Calculated properties

Task: estimate the r2SCAN+rVV10 result for NiTaTe5 [#63].
Answer: ρ 7.80 g/cc, formation energy with respect to competing phases -21 meV per atom, cohesive energy (E_coh) 4.01 eV atom⁻¹ and DOS at E_F 0.27 per eV per atom

Q: What does DFT-r2SCAN give for TaBeB [#194]?
A: The ρ is 11.26 g/cc, the cohesive energy (E_coh) is 6.69 eV atom⁻¹ and the DOS at E_F is 0.081 per eV per atom.

Task: estimate the DFT-r2SCAN result for Ru3RhB6 [P-6m2].
Answer: ρ 8.31 g/cc, formation energy with respect to competing phases 43 meV per atom, cohesive energy (E_coh) 6.46 eV atom⁻¹ and DOS at E_F 0.33 per eV per atom

Q: What does DFT-r2SCAN give for Li2Ag2Sn [#166]?
A: The ρ is 6.55 g/cc, the formation energy with respect to competing phases is 36 meV per atom, the cohesive energy (E_coh) is 2.69 eV atom⁻¹ and the DOS at E_F is 0.24 per eV per atom.

Task: estimate the r2SCAN+rVV10 result for NbO2(ClO2) [#30].
Answer: ρ 3.63 g/cc and cohesive energy (E_coh) 4.78 eV atom⁻¹

Task: estimate the r2SCAN+rVV10 result for LiBe2(BO3)F2 [#37].
Answer: ρ 1.77 g/cc, formation energy with respect to competing phases 47 meV per atom and cohesive energy (E_coh) 5.91 eV atom⁻¹

Task: estimate the DFT-r2SCAN result for Hf3AuN [#221].
Answer: ρ 14.70 g/cc, cohesive energy (E_coh) 6.47 eV atom⁻¹ and DOS at E_F 0.473 per eV per atom

Task: estimate the r2SCAN+D4 result for BiTeCl (bismuth telluride chloride) [#186].
Answer: ρ 6.15 g/cc and formation energy with respect to competing phases -32 meV per atom

Q: What does optB86b-vdW give for Ta2PdS6 [#12]?
A: The ρ is 6.30 g/cc, the formation energy with respect to competing phases is -23 meV per atom and the DOS at E_F is 0.14 per eV per atom.

Task: estimate the r2SCAN+rVV10 result for Sr2Pr5Pt7 [#63].
Answer: ρ 10.81 g/cc, formation energy with respect to competing phases 13 meV per atom and DOS at E_F 0.52 per eV per atom

Q: What does DFT-r2SCAN give for AcB6 [#221]?
A: The ρ is 6.53 g/cc, the formation energy with respect to competing phases is -264 meV per atom, the cohesive energy (E_coh) is 6.42 eV atom⁻¹ and the DOS at E_F is 0.10 per eV per atom.

Task: estimate the r2SCAN+rVV10 result for LiGaH4 [Cmcm].
Answer: ρ 2.06 g/cc, formation energy with respect to competing phases 18 meV per atom and cohesive energy (E_coh) 2.48 eV atom⁻¹

Task: estimate the DFT-r2SCAN result for HoLu3 [#221].
Answer: ρ 9.61 g/cc and DOS at E_F 1.59 per eV per atom

Q: What does r2SCAN+rVV10 give for BaSnI4 [#13]?
A: The ρ is 4.84 g/cc and the cohesive energy (E_coh) is 3.19 eV atom⁻¹.

Task: estimate the DFT-r2SCAN result for LiSbP2O7 [#4].
Answer: ρ 3.22 g/cc, formation energy with respect to competing phases 37 meV per atom and cohesive energy (E_coh) 4.98 eV atom⁻¹

Task: estimate the rev-vdW-DF2 result for PbSe2 (lead diselenide) [#140].
Answer: ρ 7.46 g/cc, formation energy with respect to competing phases 37 meV per atom and DOS at E_F 0.06 per eV per atom

Q: What does vdW-DF-cx give for In2TaS2 [#166]?
A: The ρ is 7.30 g/cc and the DOS at E_F is 0.549 per eV per atom.

Task: estimate the r2SCAN+rVV10 result for CsAgBr2 [#129].
Answer: ρ 4.80 g/cc, formation energy with respect to competing phases -3 meV per atom and cohesive energy (E_coh) 2.98 eV atom⁻¹

Task: estimate the DFT-r2SCAN result for LiMgSCl [Pmn21].
Answer: ρ 1.87 g/cc, formation energy with respect to competing phases 57 meV per atom and cohesive energy (E_coh) 3.70 eV atom⁻¹

Q: What does r2SCAN+rVV10 give for Ga3Ge3Mo2Te7 [#149]?
A: The ρ is 6.00 g/cc, the formation energy with respect to competing phases is 20 meV per atom and the cohesive energy (E_coh) is 3.66 eV atom⁻¹.

Q: What does DFT-r2SCAN give for KSi2P3 [#115]?
A: The ρ is 2.45 g/cc and the DOS at E_F is 0.15 per eV per atom.

Q: What does DFT-r2SCAN give for CaNiCuP2 [I-4m2]?
A: The ρ is 5.09 g/cc, the formation energy with respect to competing phases is 8 meV per atom, the cohesive energy (E_coh) is 4.27 eV atom⁻¹ and the DOS at E_F is 0.25 per eV per atom.

Task: estimate the r2SCAN+rVV10 result for LiSn2Se3 [#12].
Answer: ρ 5.62 g/cc, formation energy with respect to competing phases 36 meV per atom, cohesive energy (E_coh) 3.45 eV atom⁻¹ and DOS at E_F 0.33 per eV per atom

Task: estimate the r2SCAN+rVV10 result for CsHgI2Br [#25].
Answer: ρ 5.47 g/cc, formation energy with respect to competing phases 37 meV per atom and cohesive energy (E_coh) 2.18 eV atom⁻¹